{"compound": "Σ3 (112) twin boundary in rhodium", "method": "LDA (SIESTA, unrelaxed, basis: double-ζ polarised, mesh ang: 28, transmission mesh ang: 130)", "RA [fΩ m²]": 0.3635}
{"compound": "vacancy-containing Mo Σ9(114) GB (host atom missing from the site with small free volume)", "method": "LDA (CP2K, unrelaxed, minimal basis)", "RA [fΩ m²]": 0.8151}
{"compound": "Σ13(320) grain boundary in copper with interstitial carbon at site 1, interstitial oxygen at site 3 and another carbon atom replacing the host atom at the roomy site", "method": "LDA (SIESTA, unrelaxed, minimal basis)", "RA [fΩ m²]": 1.562}
{"compound": "Mo Σ3(112) with substitutional S at one expanded GB site in a cell of 2 times the boundary area", "method": "LDA (SIESTA, on a learned potential's structure, single-ζ)", "RA [fΩ m²]": 0.8661}
{"compound": "Ru (10-11) grain boundary with substitutional S at the tight site in a 2-fold supercell", "method": "r²SCAN (our DFT code, on a learned potential's structure)", "RA [fΩ m²]": 0.6509}
{"compound": "Σ3 (112) twin boundary in copper", "method": "LDA (CP2K, on a learned potential's structure, transmission mesh ang: 180)", "RA [fΩ m²]": 0.1047}
{"compound": "Cu Σ17(530) boundary (S in interstitial void no. 1)", "method": "LDA (CP2K, on a learned potential's structure)", "RA [fΩ m²]": 0.4802}
{"compound": "Mo Σ17(410) boundary (O in interstitial void no. 1)", "method": "LDA (SIESTA, unrelaxed, basis: double-ζ polarised, transmission mesh ang: 130)", "RA [fΩ m²]": 0.7872}
{"compound": "Σ19(331) grain boundary in Cu with substitutional Si at the loose site (2-fold supercell)", "method": "LDA (SIESTA, unrelaxed, basis: double-ζ polarised)", "RA [fΩ m²]": 0.2698}
{"compound": "oxygen-decorated Σ5(210) grain boundary of copper (solute in interstice 1, 2-fold supercell)", "method": "LDA (SIESTA, on a learned potential's structure, single-ζ)", "RA [fΩ m²]": 0.6336}
{"compound": "Σ3(112) CSL boundary in Ir hosting silicon in interstitial void no. 1", "method": "LDA (SIESTA, on a learned potential's structure, single-ζ)", "RA [fΩ m²]": 0.5848}
{"compound": "a (21-30) grain boundary in Ru with F in hole 1", "method": "LDA (SIESTA, on a learned potential's structure, single-ζ)", "RA [fΩ m²]": 0.872}